Simulation summary

Compound & System & Theory & Remark & Transition-state energy (relative to the free gas and the empty glass) [eV] & Activation barrier (from the molecule's lowest state beside the bond) [eV] \\
\hline
densified a-SiO$_2$ & reaction Si-O + HF → Si-F + H-O of one molecule with one Si-O bond, typical-bond average, N = 3 & rev-vdW-DF2 on r²SCAN+rVV10 geometries & barely checked against measurements; the glass is a bond-switching model; probably about 0.2 eV too low, to judge by coupled cluster on molecules; at some sites the attacked bond doesn't fully break & 1.12 & 0.91 \\